According to PBEsol on r²SCAN geometries, the model's 51 O atoms bonded to three Hf in the amorphous HfO2 in a stack of a-HfO2 between two TiN(001) contacts (5.2 extra O/nm²) (remark: atoms' shifts narrowly missed their lab check; one small model of the interface; the stack has a lower, rebuilt form; the shift's zero is unsure by a few tenths of an eV) has a mean O 1s initial-state CLS with respect to the average line position 3–5.5 Å from the metal in a-HfO2 of -0.12 eV, a minimum initial-state ΔEB(O 1s) relative to the mean EB at 3–5.5 Å from the metal in amorphous HfO2 of -0.88 eV and a maximum initial-state O 1s core-level shift relative to the mean line in amorphous HfO2 3 to 5.5 Å from the metal of 0.43 eV. According to r²SCAN+rVV10, a free-standing (110) film of 9 cation layers cut from rock salt (Fm-3m) MgO (bare) (remark: not checked against measurements) has a mean bond distance from surface O to its 4 nearest-neighbor cations of 2.06 Å and an average Bader charge of 4-fold coordinated surface O of -1.64 e. According to a mean-field microkinetic model on RPBE//rev-vdW-DF2 (worse than guessing on published processes), thermal ALD of Mo3Si on Si-terminated Mo3Si(110) from MoOCl4, then SiH3CH3 (doses: 10 Pa for 2 s then 100 Pa for 10 s, with 5 s purges) (remark: this model missed its lab check; some by-products' volatility is assumed; saturation is unsure, as dense layers rebuild the surface; self-limited growth, off the film's composition, with solid C favoured; the amount may depend on the film's assumed reach; the cycles swing, perhaps falsely, and their mean is taken) has a net Mo loading per cycle at T = 300 °C of 0.75 atoms/nm², a net Si loading per cycle at T = 300 °C of 1.5 atoms/nm², a net Mo loading per cycle at T = 400 °C of 0.58 atoms/nm² and a net Si loading per cycle at T = 400 °C of 7.4 atoms/nm². At the LAK on r²SCAN geometries level, a Zn atom (bonded to 4 O; 2.71 Å from the defect) at an O vacancy (charge 0; the missing O was bonded to 3 In and 1 Zn; nearest metals In at 1.7 Å, In at 1.8 Å, In at 2.7 Å, Zn at 2.7 Å and In at 3.6 Å) in amorphous In-Ga-Zn-O (In:Ga:Zn = 5:1:3) (remark: such values missed their lab check; a learned potential made the glass) shows a ⁶⁷Zn C_Q of -29.1 MHz. According to B2GP-PLYP-D3(BJ)//ωB97X-D3(BJ), the gas-phase ion-pair formation e⁻ + AlCl(OMe) → Al(OMe)⁺ + Cl⁻ + e⁻ (remark: not checked against measurements) has a thermochemical threshold at 0 K of 8.08 eV. At the LDA level, planar-constrained hexagonal h-AlN with 33.3% of the cations replaced by Gd (on a wurtzite-phase (0001) template at +1% epitaxial strain, single quasirandom Al32Gd16N48 supercell) (remark: not checked against measurements) shows a unit-cell edge length a of 3.360 Å and a c of 4.845 Å. According to transition-state theory on ωB97M-V//r²SCAN+rVV10, the reaction aniline → NHPh* + H* (by N-H scission, opening one of the surface's Si-O bonds) on α-cristobalite SiO2(101) with 4.9 NH2 per nm² (1.63 nm² cell, gas at 10 Pa) (remark: r2SCAN+rVV10 missed its lab check on sticking probabilities; the slab has a lower form; the surface is metastable, as it has a lower form; with estimated vibrations) has a log10 k_fwd (k_fwd in s⁻¹, adsorbed reactant) at 250 °C of -9.3. At the rev-vdW-DF2 level, W(CH3)_ads → W(CH2)_ads + H_ads on silicon-terminated tetragonal WSi2(112) (remark: the barrier may be too low, as DFT didn't follow the whole path) shows a stretched C-H bond length in the TS geometry (bond breaking) of 1.65 Å, a rigid-slab imaginary frequency at the first-order saddle point, given as a positive number of 820 cm-1, a total net Bader charge of the adsorbed species in the TS geometry of -0.70 e and a zero-point energy correction to the forward activation energy of -0.08 eV. At the ωB97X-D3(BJ) level, gaseous HfCl2(NH3)⁻ (doublet, anion of: amminedichlorohafnium) shows a q_Hirshfeld(Hf) of -0.26 e, a Hirshfeld q_min(Cl) of -0.41 e, a most positive stockholder (Hirshfeld) charge of any Cl atom of -0.37 e, a stockholder (Hirshfeld) charge on the ammine group of 0.03 e, a Hf Hirshfeld spin population of 0.97 and a Hirshfeld spin on each Cl of 0.01. At the DD-r²SCAN level, a substitutional Fe impurity at the Al site in alpha-Al2O3 (space group R-3c, rhombohedral) (spin magnetic moments of 4 and 5 μB in charge states +1 and 0, respectively, metastable in charge state +1) shows an E(+/0) - E_VBM of 1.37 eV and an E_CBM - E(+/0) of 8.78 eV. At the r²SCAN level, an O atom (bonded to 1 Ga and 2 Zn; 2.50 Å from the defect) at an O vacancy holding two H (charge 0; as two H on metals; the missing O was bonded to 3 In and 1 Zn; nearest metals In at 1.8 Å, Zn at 2.0 Å, In at 2.2 Å, In at 2.6 Å and Ga at 3.5 Å) in amorphous InGaZnO4 (remark: not checked against measurements; a learned potential made the glass; includes a lasting rearrangement of the glass; with the core hole its sign may differ) shows an initial-state O 1s core-level shift (CLS) from the mean O binding energy in the defect-free film of 0.23 eV and an initial-state ΔBE(O 1s) vs. the same atom without the defect of -0.15 eV. At the r²SCAN ΔSCF on r²SCAN+rVV10 geometries level, a C atom (bonded to H and 2 N; C-N 1.33 Å) of intact adsorbed 1,2,4-triazole on hydroxylated monoclinic HfO2(-111), with 2.3 terminal OH and 2.3 bridging OH per nm² (coverage 0.76 per nm²) (remark: not checked against measurements) shows a core-level C 1s binding-energy shift (relative to C bonded to H and 2 N in gaseous triazole, 1.32 and 1.34 Å from its heavy neighbours) of -0.67 eV, an initial-state part of the C 1s shift (relative to C bonded to H and 2 N in gaseous triazole, 1.32 and 1.34 Å from its heavy neighbours) of 0.57 eV and a final-state (screening) part of the C 1s shift (relative to C bonded to H and 2 N in gaseous triazole, 1.32 and 1.34 Å from its heavy neighbours) of -1.24 eV. At the PBEsol + a wind-force scattering model level, the Fe solute–vacancy exchange jump into a neighboring Ag site of Ag (space group Fm-3m, cubic) (jump vector (0, 0.5, 0.5) in fractional coordinates, jump length 2.9 Å) (remark: the same calculation in r2SCAN missed its lab check; the functionals differ widely) shows a wind effective valence times resistivity, K, with the current parallel to the atomic jump (negative sign for a wind force along the electron flow) of -402 μΩ cm. According to HSE06 (relaxed in HSE06), chlorine interstitial (Cl_i) in amorphous Ga-Zn oxide with Ga:Zn = 1:5 (site average, EF at the conduction-band edge, referenced to ½Cl2) (remark: a learned potential made the glass; not checked against measurements) has a ΔEf (charge -1) of -1.38 eV. At the binary-encounter-Bethe (BEB) theory on Hartree-Fock orbitals with an ωB97M-V threshold level, gaseous WCl4(OH) (name: tetrachloro(hydroxo)tungsten) (remark: not checked against measurements; Hartree-Fock's electronic state may differ from DFT's) shows a total EI cross section (10 eV) of 0.0820 Å², a total EI cross section (12 eV) of 0.234 Å², a total EI cross section (15 eV) of 1.61 Å², a total EI cross section (20 eV) of 5.62 Å², a total EI cross section (30 eV) of 11.3 Å² and a total EI cross section (50 eV) of 16.1 Å². According to TASK on r²SCAN+rVV10 geometries, a shorted capacitor of polar (Pca21) Hf0.5Zr0.5O2 (111) between Ru(0001) electrodes (6 cation planes thick, ordered alloy, hcp Ru strained to fit the film, abrupt single-domain model, polarization counted from cubic fluorite, with 1/2 H added for each outermost cation at its top interface, polarized toward the top interface) (remark: not checked against measurements) has a shift in the top-electrode electron injection barrier, referenced to the stoichiometric interface of -0.09 eV. At the r²SCAN ΔSCF level, an O atom (neighbours Ga at 1.84 Å (which has 4 O), Ga at 1.90 Å (5 O), Ga at 1.91 Å (5 O)) in amorphous Ga2O3 (defect-free, melt-quenched sample 1) (remark: not checked against measurements; a learned potential made the glass) shows an O 1s core-level binding energy shift relative to the O average in the defect-free film of 0.20 eV. According to RPBE//r²SCAN+rVV10, the reaction BH3(g) → BH2* + H* (dissociative adsorption) at neighbouring atoms of two dimers in one row (bare Si and bare Si) on clean Si(001)-2×1 (2.36 nm² cell) (remark: r2SCAN+rVV10 missed its lab check on barriers; a higher saddle may lie on the way; the path was followed in a higher electronic state; the saddle covers only a later part of the step) has an activation energy from the adsorbed state of 0.72 eV, a transition-state energy relative to the separated reactants of -0.92 eV and a reverse barrier height Eb,rev of 0.37 eV. At the HSE06 (relaxed in HSE06) level, amorphous indium zinc oxide (1:1 In:Zn) with one O replaced by N (fourfold O site in the pristine host with Zn at 1.93 Å and In at 2.11, 2.13 and 2.62 Å, EF = EC, ½N2 and ½O2 as references) (remark: a learned potential made the glass; not checked against measurements, and a related check on crystals missed; one site in one model) shows a ΔEf (charge +1) of 5.29 eV, a ΔEf (charge 0) of 4.64 eV and a ΔEf (charge -1) of 3.99 eV. According to HSE06, the vacancy–C complex (V_O–C_O) in monoclinic ZrO2 (charge +1, spin 1/2, on the O site with 4 Zr at a mean 2.21 Å and the O site with 3 Zr at a mean 2.09 Å, about C1 symmetry, nucleus: Zr with 6 O at 2.07 to 2.24 Å and 1 C at 2.38 Å, 2.38 Å from the atom with the most spin) (remark: this charge is never the stable one) has a quadrupole interaction constant eQV_zz/h for zirconium-91 of -22.9 MHz, an EFG asymmetry parameter η of 0.55, an integrated spin magnetization in the atom's Voronoi volume of 0.050 electrons, a local s-channel spin population (PAW-sphere projection) of 0.010 electrons, an integrated p spin density inside the atomic PAW sphere of 0.007 electrons and a d contribution to the site's PAW-sphere spin magnetisation of 0.021 electrons. According to B2GP-PLYP-D3(BJ)//ωB97X-D3(BJ), the dissociation of an isolated GeCl2Br molecule into GeCl2 and Br⁻ upon capture of a free electron (remark: not checked against measurements) has a thermochemical threshold at 0 K of -1.84 eV. At the PBE0-D3(BJ)//ωB97X-D3(BJ) level, the product complex of the gas-phase protolysis ScCp3 + HI → ScCp2I + CpH (total electron spin 0) (remark: not checked against measurements) shows a H(298 K) − ΣH(free reactants, 298 K) of -140.5 kJ mol⁻¹. According to r²SCAN-D4//ωB97X-D3(BJ), the gas-phase dissociation MoOCl(NMe2) → MoCl(NMe2) + O (remark: not checked against measurements; a ground state's spin is unsure) has a 0 K bond dissociation energy of 6.64 eV. According to HSE06//r²SCAN+rVV10, the removal of one surface atom as H2O(g) on hydroxylated rutile SnO2(110), with 4.7 terminal OH and 4.7 bridging OH per nm², after adsorbing 6.2 HF per nm² (1.29 nm² cell) (remark: not checked against measurements; an upper bound; sensitive to the slab's thickness) has an E_rem, lowest value among the sites found, any ligands sourced from the surface of 0.66 eV. According to scalar-relativistic LDA, the P + Tc system (two neutral atoms in free space) (lowest electronic state found, relative to the separated-atom limit) (remark: not checked against measurements) has an interaction potential at an internuclear distance of 1.1 Å of 59.74 eV, an interaction potential at an internuclear distance of 1.2 Å of 35.81 eV, an interaction potential at an internuclear distance of 1.3 Å of 20.94 eV, an interaction potential at an internuclear distance of 1.4 Å of 10.84 eV, an interaction potential at an internuclear distance of 1.5 Å of 4.299 eV and an interaction potential at an internuclear distance of 1.6 Å of 0.111 eV. According to PBE0-D3(BJ)//ωB97X-D3(BJ), the gas-phase DEA pathway of SiCl(NH2) with SiCl⁻ as the ionic fragment and NH2 as the neutral fragment (remark: not checked against measurements) has a thermochemical threshold at 0 K of 3.07 eV. According to CCSD(T)//ωB97X-D3(BJ), the gas-phase reaction e + GaH2 → GaH + H⁺ + 2e (remark: not checked against measurements) has a thermochemical threshold at 0 K of 15.23 eV. At the PBE0-D3(BJ)//ωB97X-D3(BJ) level, the gas-phase dissociative electron attachment e⁻ + GeMe(vinyl) → GeMe + C2H3⁻ (remark: not checked against measurements) shows a thermochemical threshold at 0 K of 2.60 eV. According to transition-state theory on r²SCAN+rVV10, the reaction [C2F3O2]* + Ru(tmm)(CO)3 → [C2F3O2]Ru(tmm)(CO)2* + CO (Ru(tmm)(CO)3 = tricarbonyl(trimethylenemethane)ruthenium) at a full inhibitor layer of CF3COOH (bound by CF3COOH + NH2* → C2O2F3* + NH3; 3.4 per nm²) on amorphous Si3N4 with 4.3×10¹⁴ cm⁻² NH2 and 4.3×10¹⁴ cm⁻² NH (1.16 nm² slab cell, gas phase at 10 Pa) (remark: not checked against measurements; an unconfirmed saddle; its edge-sharing tetrahedra may be unusually reactive; one patch of a glass that a learned potential made; the slab has a lower form; with estimated vibrations) has a log10 of the net rate per site in s⁻¹ at 150 °C, for this reaction in the absence of competing ones of -15.3, a log10 of the net rate per site in s⁻¹ at 250 °C, for this reaction in the absence of competing ones of -12.4 and a log10 of the net rate per site in s⁻¹ at 350 °C, for this reaction in the absence of competing ones of -10.5. At the rev-vdW-DF2 level, the reaction ScI3* → ScI2* + I* on Al/Sc-terminated Al3Sc(111) (remark: this method puts whole depositions too far uphill) shows a ΔrE for separately adsorbed species of 0.64 eV. At the ωB97X-D3(BJ) level, the transition state of the gas-phase ligand exchange Co(CH2CHCH2)(CO)3 + SiH3N(CH3)2 → Co(N(CH3)2)(CO)3 + SiH3CH2CHCH2 (singlet path) shows an abs(ν_imag) of 253 cm-1 and a sum of Hirshfeld atomic charges Σq over the fragment from reactant 1 of 0.12 e. According to B2GP-PLYP-D3(BJ)//ωB97X-D3(BJ), gaseous Ru(MeCp) (name: (methylcyclopentadienyl)ruthenium) (remark: not checked against measurements; a ground state's spin is unsure) has an adiabatic EA of 0.50 eV and a vertical electron detachment energy of the anion of 0.48 eV.